Simulation summary

r2SCAN on HSE06 geometries predicts that Ag on Hf's site in monoclinic HfO2 in P21/c (charge -2, spin 1/2, about C1 symmetry, nucleus: Ag with 4 O at 2.06 to 2.23 Å, part of the defect and with the most spin) has an integrated spin magnetization in the atom's Voronoi volume of 0.487 electrons.

HSE06 predicts that a pair made of a Ge atom occupying an Al lattice site and a Si atom occupying an Al lattice site in 2H-aluminum nitride (charge -1, spin 1/2, about Cs symmetry, nucleus: Ge with 2 N at 2.03 Å, part of the defect and with the most spin) (remark: this charge is never the stable one; the isotropic part lacks core polarization) has a smallest-magnitude principal value of the ⁷³Ge hyperfine tensor of -22.1 MHz, an intermediate-magnitude principal value of the ⁷³Ge hyperfine tensor of 60.9 MHz and a largest-magnitude principal value of the ⁷³Ge hyperfine tensor of 62.2 MHz.

HSE06 predicts that a pair made of a Zr atom occupying an In lattice site and an In vacancy defect in cubic indium(III) oxide (charge -1, spin 1/2, on the In site with 6 O at a mean 2.18 Å and the In site with 6 O at a mean 2.19 Å, about C1 symmetry, nucleus: In with 6 O at 2.06 to 2.30 Å, 2.3 Å from the atom with the most spin) (remark: this charge is never the stable one) has a quadrupolar coupling constant CQ of ¹¹⁵In of 119 MHz, an asymmetry parameter η of 0.68, an integrated spin magnetization in the atom's Voronoi volume of -0.006 electrons, a PAW-sphere s spin population of the atom of -0.006 electrons, a p-orbital spin population in the atom's PAW sphere of -0.006 electrons and a d-orbital spin population in the atom's PAW sphere of 0.002 electrons.

r2SCAN with HSE06 band edges gives C at an interstitial site in rhombohedral perovskite LAO (remark: a lower state may be missing; a charge may not be stable) a zero-phonon line for electron capture in charge state +3 of 2.87 eV, a reorganisation energy λ for electron capture by a centre of charge +3 of 1.80 eV, a mean phonon energy ħω for electron capture at q = +3 of 70 meV, a classical NMP barrier (e⁻ capture, initial charge state +3) of 0.16 eV and a 300 K emission peak width (FWHM) for capture of a CBM electron by the +3 charge state of 0.89 eV.